Computed values

We ran r2SCAN+rVV10 on RuO4 adsorbed on a full inhibitor layer of CF3COOH (bound by CF3COOH + OH* → C2O2F3* + H2O; 3.4 per nm²), less one molecule per cell, on amorphous SiO2 with 4.1 OH per nm² (1.45 nm² cell) (remark: one patch of a glass that a learned potential made; the slab has a lower form) and found that its nearest-neighbour distance from the molecule's Ru to surface O is 3.08 Å, its z-position of the precursor Ru relative to the top heavy atom of the undisturbed layer is -1.6 Å and its net Bader charge of the adsorbed molecule is -0.01 e.
When an O atom (neighbours Zn at 1.94 Å (which has 4 O), In at 2.04 Å (5 O), In at 2.11 Å (6 O); 2.64 Å from the defect) at interstitial H (charge -1; as H on metal; nearest metals Ga at 1.6 Å, Ga at 2.9 Å, Ga at 3.1 Å, In at 3.2 Å and In at 3.2 Å) in amorphous In-Ga-Zn-O (In:Ga:Zn = 1:4:1) is calculated with HSE06 ΔSCF on r2SCAN geometries (remark: not checked against measurements; a learned potential made the glass; usually not the lowest form at this charge; includes a lasting rearrangement of the glass; without the cell's charged background, about 0.2 eV higher per unit of positive charge), the O 1s core-level shift (CLS) from the mean O binding energy in the pristine film is -0.81 eV.
When the reaction Ru(tmm)(CO)3 → Ru(tmm)(CO)2* + CO (Ru(tmm)(CO)3 = tricarbonyl(trimethylenemethane)ruthenium) at a full inhibitor layer of bis(dimethylamino)dimethylsilane (bound by SiMe2(NMe2)2 + H* → SiC4H12N* + C2H7N; 1.7 per nm²), less one molecule per cell, on amorphous HfO2 film surface with an areal OH density of 6.7/nm² (A = 1.19 nm² per cell) is calculated with r2SCAN+rVV10 (remark: not checked against measurements; one patch of a glass that a learned potential made), the reaction energy with the products still adsorbed, referenced to the separated reactants is -0.08 eV and the net reaction energy with reactants and products at infinite separation is 0.44 eV.
When the reaction GeH4(g) → GeH3* + H* (dissociative adsorption) at two neighbouring rebonded atoms at a step's foot (bare Si and bare Si) on clean Si(001)-(2×1) with rebonded SB steps (A = 4.73 nm² per surface cell) is calculated with r2SCAN+rVV10 (remark: a structure isn't fully relaxed; the steps were kept buckled, though a level form with spins is lower in some methods), the formed Ge-Si bond length in the final state (FS) is 2.37 Å and the formed H-Si bond length in the final state (FS) is 1.49 Å.